Calculated properties

[SevenNet-l3i5 (machine-learned potential)] WMoIrNi in Pmmm (remark: without LO-TO splitting): highest-frequency Γ mode without LO–TO splitting = 202 cm⁻¹
[optB88-vdW] B1 YN, +3% uniaxial deformation along [001] (remark: without LO-TO splitting): highest-frequency Γ mode without LO–TO splitting = 226 cm⁻¹
[DFT (r2SCAN)] ordered CdS0.2Te0.8 in I-4m2 (remark: without LO-TO splitting): highest-frequency Γ mode without LO–TO splitting = 232 cm⁻¹
[hybrid DFT (HSE06)] CaLaPt2Zn2 in P-3m1, on the lattice of SrLaPt2Zn2 (remark: without LO-TO splitting): highest-frequency Γ mode without LO–TO splitting = 184 cm⁻¹